First-principles data

Crystal & Space group & Case & Functional & Remark & Result \\
\hline
ordered GeSe0.25S0.75 & P-1 & substitutional scandium impurity at the germanium site, alloy with ordered site occupancy, 2i crystallographic site with 3 adjacent sulfur atoms, 2.44 Å away on average & r2SCAN+rVV10 & - & Q_Bader(Sc), q = +1 1.84 e \\
Ti substituting for Si at the Σ9 (221)[1-10] symmetric tilt grain boundary in fluorite CoSi2 & - & substituting for Si 2.8 Å from the boundary plane, one solute atom per 1.27 nm² & r2SCAN & not checked against measurements & E_seg relative to a substitutional site in bulk CoSi2 (negative if bound) -0.13 eV \\
GaAlAs2 (space group P-4m2) in which Cd replaces 3.12% of the Ga atoms (3.4×10²⁰ cm⁻³) & - & ordered alloy, neutral dopants in a periodic supercell, undoped r2SCAN lattice parameters & r2SCAN & not checked against measurements & change in Fermi level penetration into the valence band caused by the spin–orbit interaction (undoped host, rigid-band model, matched hole concentration) 0.074 eV \\
hexagonal La2O3 & P-3m1 & Al on La's site next to a vacancy of O, charge -1, spin 1/2, on the O site with 4 La at a mean 2.39 Å, about Cs symmetry, nucleus: La with 7 O at 2.36 to 2.77 Å, 4.01 Å from the atom with the most spin, mean of 2 alike & r2SCAN on HSE06 geometries & - & local spin population from Voronoi analysis 0.003 electrons \\
Ti diffusion along the Ir(111)/N-terminated TiN(111) coincidence interface & - & coincidence-site match of 16:13 surface cells, θ = 13.9°, TiN strain 0.8%, 0.8% & r2SCAN & this method missed its lab check; an idealized interface & segregation energy relative to the most stable site in bulk Ir (negative = favourable) -1.37 eV \\
a shorted capacitor of polar (Pca21) HfO2 (001) between W(110) electrodes & - & 8 cation planes thick, bcc W strained to fit the film, abrupt single-domain model, polarization counted from cubic fluorite, with 1/2 O added and 1/2 H added for each outermost cation at its top interface & TASK on r2SCAN+rVV10 geometries & not checked against measurements; such voltages were far off in lab checks, mostly with the wrong sign & built-in potential at zero displacement field (top minus bottom electron barrier) 0.00 V \\
hydroxylated monoclinic HfO2(-111), with 2.3 terminal OH and 2.3 bridging OH per nm² & - & Sn atom (bonded to 4 Cl, and to O of the surface) of intact adsorbed SnCl4, coverage 0.76 per nm² & r2SCAN ΔSCF on r2SCAN+rVV10 geometries & not checked against measurements; a bond of the surface opens & ΔBE(Sn 3d5/2) vs. gas-phase SnCl4 (reference Sn bonded to 4 Cl) -1.98 eV; initial-state Sn 3d5/2 chemical shift referenced to Sn bonded to 4 Cl atoms in the free SnCl4 molecule -0.72 eV; final-state contribution to the Sn 3d5/2 core-level shift relative to Sn bonded to 4 Cl in gas-phase SnCl4 -1.26 eV \\
VN & P-6m2 & Zn migration by the vacancy mechanism, on V's site, paired with a vacancy of V & optB86b-vdW on r2SCAN geometries & not checked against measurements; a structure wasn't relaxed in its final electronic state; activation energies built on it missed their lab check & barrier to migration parallel to the (001) plane 2.68 eV; upper bound on the migration barrier for three-dimensional diffusion 3.09 eV; highest saddle-point energy for solute jumps, relative to the most stable solute–vacancy pair 1.07 eV \\